Simulation summary

According to DFT (PBE), KNbO3 (space group Pm-3m) has a theoretical energy band gap of 1.51 eV.
According to HSE06 hybrid DFT, hafnium(IV) selenide (HfSe2) (space group Pa-3) (remark: doubtful: the step to a band edge, which was taken from another method's bands, may not hold here) has a theoretical energy band gap of 0.63 eV. In experiments on HfSe2 (P-3m1), the band gap is 1.1 eV.
According to DFT (PBE), K2PtCl6-type rubidium hexachlorotitanate(IV) has a theoretical energy band gap of 2.16 eV.
According to DFT-LDA, TlGaSeTe (space group P4mm) (at 8 GPa) has a theoretical energy band gap of 0.00 eV.